DFT results

CdHg$_2$Zn$_3$Se$_6$ (space group Pmm2, No. 25) by evGW0@r2SCAN => computed E$_g$^dir 1.099 eV, median ħω of optical transitions 5.427 eV